Calculated properties

MoO2Cl2 adsorbed on Mo(110) precovered with 16.9 Si per nm², 1.12 nm² cell; optB88-vdW//rev-vdW-DF2 (remark: the same calculation in rev-vdW-DF2 missed its lab check on clean surfaces; the surface itself rearranges; the layer rearranges into a higher form than its reference, and a lower one may exist; a ligand has nearly left the adsorbed molecule; it may split as it lands); change in E_ads with respect to the pristine surface (positive = less strongly bound) 3.00 eV
H2O coadsorbed with EtCp on Ru(0001) (EtCp preadsorbed at 1.9 nm⁻²), periodic surface cell of 1.59 square nanometres; optB88-vdW//rev-vdW-DF2 (remark: the same calculation in rev-vdW-DF2 missed its lab check on clean surfaces; the clean surface's cell may differ in width); change in E_ads with respect to the pristine surface (positive = less strongly bound) 0.12 eV